Calculated properties

Formula & Symmetry & Case & Functional & Remark & Result \\
\hline
PdFe₇B₄ & #38 & widely separated impurity pair & DFT-r2SCAN & - & shortest distance between the two Pd atoms 4.284 Å \\
Mo₃S₂Se₄ & - & neutral vacancy on the sulfur sublattice (V_S) (site 1 of 2) in a sheet, simulation box of 27 atoms & HISS & doubtful & ionization potential 5.55 eV \\
Co₈RhIrRu₄ & #6 & - & SevenNet-0 (machine-learned potential) & - & volume 12.5 Å³ per atom \\
NiPd₂CoFe₄ & #123 & - & DFT-PBEsol & - & density of states within about 0.4 eV of the Fermi level 0.957 states/eV per atom; spin polarisation near the Fermi level -42.63 %; largest spin moment on one atom 2.753 μB \\
PdPt₆Ru & #123 & copper substituting for palladium (Cu_Pd), substituted fraction x = 1/4 & DFT-PBEsol & - & density of states within about 0.4 eV of the Fermi level 1.383 states/eV per atom \\
Pt4CuAl3 & Fmmm & (100) surface, 9.9 Å film & DFT-PBEsol & - & surface energy 1.92 J/m² \\
NiCo₃ (101̄0) surface & #194 & film 8.5 angstroms in thickness & DFT-r2SCAN & - & net moment 1.55 μB per atom \\
Al₄Pt₅PdCa₂ & #65 & - & DFT (LDA) & doubtful & density of states within about 0.4 eV of the Fermi level 0.262 states/eV per atom \\
CdK₂SbH (010) surface & #11 & film 9.6 angstroms in thickness & BLYP+D3 & doubtful: it includes the strain energy of another functional's geometry & surface energy 0.46 J/m² \\
Zn₂OSe & #122 & arsenic substituting for selenium (As_Se), substituted fraction x = 1/8 & MS1 & doubtful: it includes the strain energy of another functional's geometry & substitution energy 2.08 eV \\
ZnPd₄Sc₅ & #123 & neutral vacancy on the zinc sublattice (V_Zn), simulation box of 40 atoms & DFT-r2SCAN & - & density of states within about 0.4 eV of the Fermi level 0.681 states/eV per atom \\
ordered TiTa₀.₅Nb₀.₅C & #156 & neutral native niobium interstitial (Nbᵢ), 48-atom cell, μ_i = μ_i(pure element) & PET-OMAD-S (machine-learned potential) & - & defect formation energy 3.74 eV \\
InAg₅Au₆ (001) surface & #71 & film 18.2 angstroms in thickness & DFT-HSE06 & - & work function 4.46 eV \\
AlZn₂La₃ (110) surface & #123 & film 7.8 angstroms in thickness & DFT-HSE06 & - & calculated band gap 0.00 eV \\
CaSr₅O₆ (010) surface & #12 & film 16.1 angstroms in thickness & DFT (LDA) & - & electron affinity 1.52 eV \\
ZnAuCaSr (010) surface & #38 & film 4.3 angstroms in thickness & PBEsol+D3 & - & calculated band gap 0.00 eV \\